First-principles data

[r²SCAN] NbZn2Ga (P4/mmm): volume per atom = 15 Å³/atom
[r2SCAN+rVV10] LiPtSbS3 (P212121), (001) surface: surface formation energy = 0.5 J/m²
[r²SCAN] HgBe4Te4Se (R3m), temperature: 300: lattice thermal conductivity κL in the c direction at room temperature from the phonon BTE with the r2SCAN functional = 1.31 W/m-K
[r²SCAN] W3Al (Pm-3n): current spin polarization (I_maj − I_min)/(I_maj + I_min) = 0.00 %, lowest plasma frequency ωp along any direction = 4.64 eV, maximum directional plasma frequency ωp,max = 4.64 eV, resistivity–mean free path product = 13.3 10⁻¹⁶ Ω m², ρλ along the best axis = 13.3 10⁻¹⁶ Ω m², resistivity times electron mean free path along the axis where the product is largest = 13.3 10⁻¹⁶ Ω m²
[Boltzmann equation in PET-MAD, on a structure that the potential relaxed and DFT didn't] LaScP2O2N4 (C2/c), temperature: 300: relative coherence contribution to the lattice thermal conductivity at room temperature (BTE, machine-learned potential) = 4.60 %, MLIP-BTE ratio of four-phonon to total scattering for heat-conducting modes at room temperature = 2.3 %, phonon MFP at 50% of cumulative κL at room temperature from the Boltzmann transport equation with an MLIP = 43.5 nm, 300 K lattice thermal conductivity (LTC) along a from the Peierls–Boltzmann equation using a machine-learned potential = 7.23 W/m-K, lattice thermal conductivity along the b axis at room temperature from the Boltzmann transport equation with a machine-learning potential = 5.10 W/m-K, κph ∥ c (300 K, BTE, ML potential) = 10.97 W/m-K
[r²SCAN] Nb4SiSb2 (I4/mcm): bulk modulus K = 131 GPa
[r²SCAN] Ba8Bi7NiO24 (R-3): volume per atom = 16 Å³/atom
[r²SCAN] Pt2TiO6 (Pnn2): E_form = -1.5 eV/atom
[r2SCAN+rVV10] 2H-GaS: E_form = -0.8 eV/atom; vs observed: formation enthalpy = -209.3 kJ/mol, or -1.085 eV/atom (298 K)
[r²SCAN] Mg2BeS3 (Imm2): magnetic moment = 0.0 Bohr magnetons per atom
[r2SCAN+rVV10] Rb2Ge2O3 (I213): magnetic moment = 0.0 Bohr magnetons per atom
[r²SCAN] ThPaGeTe (P4/nmm): maximum atomic magnetic moment μ_max = 1.41 Bohr magnetons, volume magnetization μ0M = 0.28 T, magnitude of the spin polarization at the Fermi level = 58 %, energy by which FM order is favored over the best competing order = 11 meV per magnetic atom